formula	case	functional	remark	result
amorphous HfO2 with 6.7 OH groups/nm²	C atom (bonded to 2 H, N and C) of intact adsorbed BuNH2, coverage 0.84 per nm²	r2SCAN+rVV10	one small patch, and a learned potential made the glass	shortest bond length C-H 1.09 Å; longest bond length C-H 1.10 Å; bond length C-N 1.48 Å; bond length C-C 1.52 Å; height above the adsorbate-free surface's top heavy atom -0.8 Å
SiCl3N(CH3)2(a) → N(CH3)2(a) + SiCl3(a) on the (110) face of CsCl-prototype RuSi terminated by both Ru and Si	-	optB88-vdW//rev-vdW-DF2	not checked against measurements	reaction energy (each species adsorbed separately) -0.52 eV
Rh single atom on pristine InSe monolayer, free-standing	-	r2SCAN+rVV10	this method missed its lab check	binding energy (at its deepest site, against the free atom, positive if bound) 4.94 eV; energy relative to the free atom (at the transition state for passing through) -2.98 eV; energy relative to bulk Rh (at its deepest site) 0.85 eV; energy relative to bulk Rh (at the transition state for passing through) 2.81 eV
elementary step CCN* → CN* + C* on the Al-terminated (110) surface of γ-phase TiAl	-	optB88-vdW//rev-vdW-DF2	not checked against measurements	reaction energy (each species adsorbed separately) 0.08 eV
[Sr(C2H3O2)(H2O)8]⁺ in aqueous solution	capped square antiprismatic, singlet, ligand bound by 1 carboxyl O; ligand, in any protonation state: acetate	ωB97M-V/SMD//B3LYP-D4 with no outer waters	-	Wiberg bond order from Sr to the ligand's carboxyl O 0.06; lowest Wiberg bond order from Sr to water 0.04; highest Wiberg bond order from Sr to water 0.05
otherwise H-covered Si(001)-2×1	band of the rock of SiH3 bonded to Si (2 modes per cell) at the reacting site after the step Si2H6(g) → Si2H5* + H* (at the two atoms of one dimer (bare Si and bare Ge)), 2.4 nm² cell	rev-vdW-DF2	the product may have lower forms	harmonic wavenumber (intensity-weighted mean) 488 cm-1
6-atom Pt cluster on the W(110) surface	lowest form found, unreacted with the surface	DFT-PBEsol	the same calculation in r2SCAN+rVV10 missed its lab check; the program warned about an electronic state	binding energy per atom against free atoms (positive if bound) 7.31 eV
the reaction Ru(Me-amd)* + O* → Ru(CH3NC(CH2)NCH3)* + OH* on Ru(10-11)	Me-amd: N,N'-dimethylacetamidinate	harmonic transition-state theory on rev-vdW-DF2	this method missed its lab check on barriers; the barrier may be too low, as DFT didn't follow the whole path	log10 of the forward rate constant in s⁻¹ (200 °C, per site at unit coverages) 3.2; log10 of the forward rate constant in s⁻¹ (300 °C, per site at unit coverages) 4.9; log10 of the forward rate constant in s⁻¹ (400 °C, per site at unit coverages) 6.1; log10 of the backward rate constant in s⁻¹ (300 °C, per site at unit coverages) 6.6
scission of surface-bound MoO2(CH3)Br into surface-bound MoO2Br and CH3 on Mo(110)	-	optB88-vdW//rev-vdW-DF2	this method puts whole depositions too far uphill	reaction energy (each species adsorbed separately) -0.29 eV
the aqueous equilibrium [MoOF4(H2O)] ⇌ [MoOF4(OH)]⁻ + H⁺	-	ωB97M-V/SMD//B3LYP-D4 with no outer waters and a literature proton hydration energy	this method missed its lab check; the method's mean absolute error on like measurements is 4.1 log units	pKa at 25 °C -4.1; standard Gibbs energy of reaction at 25 °C -23.2 kJ/mol
H_i near the interface of nitrided SiO2 with polar-face 4H-SiC	3.5 Å into the amorphous SiO2 from interface 1, the Si face, (0001), of 4H-SiC against nitrided SiO2, bonded to 1 C at charge +1, bonded to 1 Si at charge -1	HISS	one site in one model; a metastable level in HSE06; its depth differs with its charge; the same calculation in HSE06 missed its lab check	transition level above valence band of 4H-SiC (0/-1) 1.76 eV
SiHCl3 adsorbed at the fluorinated (-111) face of monoclinic ZrO2, 18.0 F per square nanometre	coverage 0.75 per nm², intact	r2SCAN+rVV10	the surface is metastable, as it has a lower form	shortest bond from adsorbate Cl to surface Zr 3.46 Å; largest change in Si-Cl bond length on adsorption 0.030 Å; largest change in Si-H bond length on adsorption -0.004 Å
bare anatase TiO2(101) slab	ordered monolayer of the sulfonic acid C6H6O3S (R-SO3H → RSO3* + H*, R = phenyl, H* on a surface anion), 5.17 molecules per nm², 2 per cell	BEEF-vdW on rev-vdW-DF2 geometries	not checked against measurements	reaction energy per molecule (from the uncoated surface and the gas, negative if favourable) -0.68 eV
isolated neutral Ar–Mn diatomic system	lowest electronic state found, classical scattering by the repulsive part of the potential, by centre-of-mass energy	scalar-relativistic MP2	not checked against measurements	momentum-transfer cross section (at 100 eV) 3.18 Å²; momentum-transfer cross section (at 300 eV) 1.83 Å²; momentum-transfer cross section (at 1000 eV) 0.946 Å²; momentum-transfer cross section (at 3000 eV) 0.442 Å²
N on O's site in amorphous In-Ga oxide (In:Ga = 1:5)	at an O site originally bonded to Ga at 1.82 Å, Ga at 1.85 Å, In at 2.13 Å	HSE06 (relaxed in HSE06)	a learned potential made the glass; not checked against measurements, and a related check on crystals missed; one site in one model	reaction energy of filling the O vacancy (negative if favourable) (from ½N2, charge 0 when empty and -1 when filled, Fermi level at the conduction band minimum) -0.49 eV; reaction energy of filling the O vacancy (negative if favourable) (from ½N2, charge +2 when empty and -1 when filled, Fermi level at the conduction band minimum) -2.43 eV
third transition state in the aqueous cleavage of the Si-Si bond of SiH2(OH)-SiH2OH (a cluster model of silicon) by water	3 further explicit waters, in pure water, associative path; at this point: 3 H transfers	B3LYP-D4/C-PCM	-	Si-Si distance (bond to the leaving group) 4.102 Å; magnitude of the imaginary frequency 645 cm-1